Calculated properties

1. loss of one H atom from adsorbed CH₂NH to the Mo(110) surface, leaving CHNH* and H*: rev-vdW-DF2 stretched C-H bond length in the TS geometry (bond breaking) 1.50 Å, ν‡ (magnitude of the imaginary frequency, fixed slab) 872 1/cm, q_ads(TS), net Bader charge -1.04 e, ZPVE correction to the forward barrier height -0.12 eV
2. the reaction Ru(C6H6)(chd)* → Ru(cyclo[CH2CHCHCHCHCH])(C6H6)* + H* on Ru(0001) precovered with 7.5 NH per nm², 1.59 nm² cell, chd: 1,3-cyclohexadiene: rev-vdW-DF2 stretched C-H bond length in the TS geometry (bond breaking) 1.62 Å, ν‡ (magnitude of the imaginary frequency, fixed slab) 930 1/cm, q_ads(TS), net Bader charge -0.17 e, ZPVE correction to the forward barrier height -0.20 eV
3. the reaction CH3CHCHCH2* → CH2CHCHCH2* + H* on Rh(111): rev-vdW-DF2 stretched C-H bond length in the TS geometry (bond breaking) 1.34 Å, ν‡ (magnitude of the imaginary frequency, fixed slab) 423 1/cm, q_ads(TS), net Bader charge -0.02 e, ZPVE correction to the forward barrier height -0.12 eV
4. elementary step CH₃CH₂CH₂C* → CH₃CH₂CHC* + H* on the Ru/Si-terminated (110) surface of RuSi in the CsCl structure type: rev-vdW-DF2 stretched C-H bond length in the TS geometry (bond breaking) 1.83 Å, ν‡ (magnitude of the imaginary frequency, fixed slab) 440 1/cm, q_ads(TS), net Bader charge -1.00 e, ZPVE correction to the forward barrier height -0.14 eV
5. surface reaction C₂H₆_ads → C₂H₅_ads + H_ads on TiN(100), N/Ti termination: rev-vdW-DF2 stretched C-H bond length in the TS geometry (bond breaking) 1.61 Å, ν‡ (magnitude of the imaginary frequency, fixed slab) 594 1/cm, q_ads(TS), net Bader charge -0.14 e, ZPVE correction to the forward barrier height -0.13 eV
6. H loss from cyclo[CH₂CH₂CH₂CH₂CHCH]* to the surface, giving cyclo[CH₂CH₂CH₂CHCHCH]* + H*, on Ir(211): rev-vdW-DF2 stretched C-H bond length in the TS geometry (bond breaking) 1.35 Å, ν‡ (magnitude of the imaginary frequency, fixed slab) 299 1/cm, q_ads(TS), net Bader charge 0.04 e, ZPVE correction to the forward barrier height -0.08 eV
7. surface reaction CH₄(ads) → CH₃(ads) + H(ads) on the Mo/N-terminated (001) plane of β-Mo₂N: rev-vdW-DF2 stretched C-H bond length in the TS geometry (bond breaking) 1.53 Å, ν‡ (magnitude of the imaginary frequency, fixed slab) 1051 1/cm, q_ads(TS), net Bader charge -0.36 e, ZPVE correction to the forward barrier height -0.12 eV
8. CH₃OH(ads) → CH₂OH(ads) + H(ads) on Si-terminated TaSi₂(10-12): rev-vdW-DF2 stretched C-H bond length in the TS geometry (bond breaking) 1.68 Å, ν‡ (magnitude of the imaginary frequency, fixed slab) 688 1/cm, q_ads(TS), net Bader charge -0.48 e, ZPVE correction to the forward barrier height -0.17 eV
9. reaction Cu(acac)2* → Cu(CH3C(O)CHC(CH2)O)(acac)* + H* on Al-terminated θ-CuAl2(001) precovered with 2.7 C2H5 per nm², 1.83 nm² cell, acac: acetylacetonate: rev-vdW-DF2 (remark: the surface itself rearranges) stretched C-H bond length in the TS geometry (bond breaking) 1.63 Å, ν‡ (magnitude of the imaginary frequency, fixed slab) 1000 1/cm, q_ads(TS), net Bader charge -3.07 e, ZPVE correction to the forward barrier height -0.16 eV
10. breakup of surface-bound CH₃CCH into surface-bound CH₃CC and H fragments on (021)-oriented, Si-terminated C49 TiSi₂ (crystal axes chosen so that a < c < b): rev-vdW-DF2 stretched C-H bond length in the TS geometry (bond breaking) 1.54 Å, ν‡ (magnitude of the imaginary frequency, fixed slab) 968 1/cm, q_ads(TS), net Bader charge -2.05 e, ZPVE correction to the forward barrier height -0.17 eV
11. the reaction CH3NCH2* → CH3NCH* + H* on Si-terminated HfSi(210) (axes b < c < a): rev-vdW-DF2 stretched C-H bond length in the TS geometry (bond breaking) 1.64 Å, ν‡ (magnitude of the imaginary frequency, fixed slab) 948 1/cm, q_ads(TS), net Bader charge -1.45 e, ZPVE correction to the forward barrier height -0.14 eV
12. splitting of adsorbed HCHO into adsorbed HCO and one hydrogen adatom on the silicon-terminated (10-11) plane of hexagonal MoSi₂: rev-vdW-DF2 stretched C-H bond length in the TS geometry (bond breaking) 1.61 Å, ν‡ (magnitude of the imaginary frequency, fixed slab) 997 1/cm, q_ads(TS), net Bader charge -1.64 e, ZPVE correction to the forward barrier height -0.16 eV